Relaxed structures from a DFT study of the aqueous cleavage of the Si-O bond of Si(OH)2-O in the ring Si(OH)2O(SiH2O) (a cluster model of strained SiO2) by HF with H3PO4; 3 further explicit waters, its parts already together

They can include metastable forms and fragments. Learned potentials proposed many of the starting structures.

The reactants' complex (1 F, 14 H, 11 O, 1 P and 2 Si atoms, singlet), relaxed in B3LYP-D4 in a continuum of water:
29
pbc="F F F"
O 2.211 0.083 -1.733
Si 0.668 0.487 -1.893
O -0.345 -0.737 -1.572
O 0.191 1.879 -1.059
Si -0.124 2.698 -2.504
O 0.353 1.299 -3.32
F 2.675 -1.588 0.13
O -3.558 -1.032 2.04
P -2.136 -0.613 1.501
O -2.446 -0.518 -0.029
O -1.918 0.829 2.081
O -1.031 -1.554 1.838
O 0.707 -3.01 -0.938
O 1.396 -0.677 1.958
O 0.479 1.78 1.607
H 2.472 -0.583 -1.022
H 0.031 -1.667 -1.384
H 0.774 3.841 -2.731
H -1.548 3.022 -2.686
H 1.979 -1.065 1.153
H -3.64 -1.088 3.009
H -1.647 -0.597 -0.639
H -0.997 1.227 1.949
H 1.53 -2.652 -0.52
H 1.007 -3.545 -1.689
H 1.221 0.301 1.817
H 0.471 -1.097 1.92
H 0.425 2.007 0.645
H 0.798 2.568 2.074

The products' complex (1 F, 14 H, 11 O, 1 P and 2 Si atoms, singlet), relaxed in B3LYP-D4 in a continuum of water:
29
pbc="F F F"
O 1.743 1.443 0.708
Si 2.193 -0.088 0.994
O 0.999 -1.02 1.568
O 2.852 -0.828 -0.278
Si 2.829 -1.265 -1.864
O 1.294 -1.572 -2.362
F 3.367 0.04 2.085
O -2.048 -0.43 -0.949
P -1.35 0.83 -1.539
O -0.278 0.555 -2.529
O -2.537 1.72 -2.096
O -0.793 1.709 -0.36
O -2.217 1.857 1.798
O -0.519 -2.355 -0.34
O -0.718 0.001 3.252
H 0.874 1.598 0.273
H 0.337 -0.638 2.226
H 3.588 -2.522 -1.993
H 3.422 -0.159 -2.647
H -3.147 1.614 1.657
H -1.431 -1.232 -0.691
H 0.691 -0.783 -2.479
H -3.026 1.336 -2.845
H -2.241 2.743 2.197
H -1.384 1.798 0.463
H -0.002 -1.996 0.419
H 0.119 -2.328 -1.085
H -1.305 0.636 2.781
H -1.311 -0.664 3.634

An intermediate (1 F, 14 H, 11 O, 1 P and 2 Si atoms, singlet), relaxed in B3LYP-D4 in a continuum of water:
29
pbc="F F F"
O 1.807 0.908 0.959
Si 1.83 -0.394 -0.09
O 0.393 -1.173 -0.423
O 3.188 -0.751 -1.043
Si 2.86 0.255 -2.334
O 1.503 0.777 -1.565
F 2.263 -1.439 1.139
O -1.563 -0.304 -1.799
P -1.854 1.188 -1.416
O -0.612 2.04 -1.791
O -2.939 1.685 -2.456
O -2.32 1.347 -0.004
O 0.192 0.872 3.123
O -1.069 -2.573 1.407
O -1.861 -0.123 2.026
H 1.633 1.757 0.526
H 0.034 -1.785 0.26
H 2.614 -0.484 -3.589
H 3.895 1.292 -2.53
H 0.558 0.304 3.82
H -1.717 -3.174 1.004
H 0.32 1.533 -1.742
H -3.86 1.487 -2.212
H -1.027 0.277 2.505
H 0.865 0.875 2.394
H -0.773 -0.704 -1.278
H -0.7 -3.057 2.164
H -2.033 0.429 1.176
H -1.625 -1.065 1.769

An intermediate (1 F, 14 H, 11 O, 1 P and 2 Si atoms, singlet), relaxed in B3LYP-D4 in a continuum of water:
29
pbc="F F F"
O -2.013 0.384 1.305
Si -2.262 -0.506 -0.076
O -3.655 -0.326 -0.958
O -2.892 -1.926 0.8
Si -1.672 -2.924 0.35
O -0.998 -1.64 -0.514
F -1.443 0.688 -1.075
O 3.339 0.575 -0.684
P 1.918 0.264 -0.193
O 2.022 0.19 1.332
O 1.422 -1.054 -0.832
O 0.972 1.429 -0.642
O 3.736 1.032 -3.136
O 0.115 -0.367 2.792
O -0.869 2.863 1.225
H -1.666 1.307 1.205
H -3.636 0.394 -1.606
H -2.062 -4.048 -0.525
H -0.787 -3.381 1.441
H 0.029 1.172 -0.873
H 3.478 0.758 -1.699
H 1.171 -0.076 1.944
H 0.416 -1.316 -0.721
H 3.282 1.841 -3.424
H 3.371 0.326 -3.695
H -0.733 -0.155 2.316
H 0.086 -1.317 2.989
H -0.668 3.149 2.13
H -0.003 2.665 0.828

The reactants' complex (1 F, 14 H, 11 O, 1 P and 2 Si atoms, singlet), relaxed in B3LYP-D4 in a continuum of water:
29
pbc="F F F"
O -2.006 0.241 1.538
Si -2.288 -0.707 0.266
O -2.808 0.068 -1.046
O -3.221 -2.031 0.655
Si -1.959 -3.111 0.352
O -1 -1.77 -0.041
F -0.785 1.275 -2.343
O 3.229 0.676 -0.697
P 1.833 0.372 -0.089
O 2.112 0.398 1.439
O 1.48 -1.089 -0.548
O 0.756 1.346 -0.494
O 3.365 1.137 -3.218
O 0.275 -0.37 3.025
O -1.054 2.615 1.126
H -1.719 1.206 1.41
H -2.165 0.579 -1.592
H -2.21 -3.995 -0.796
H -1.495 -3.816 1.557
H -0.093 1.294 -1.6
H 3.259 0.861 -1.705
H 1.356 0.076 2.068
H 0.538 -1.391 -0.367
H 2.889 1.948 -3.462
H 2.938 0.434 -3.733
H -0.591 -0.222 2.582
H 0.326 -1.327 3.178
H -0.68 3.003 1.933
H -0.282 2.299 0.602
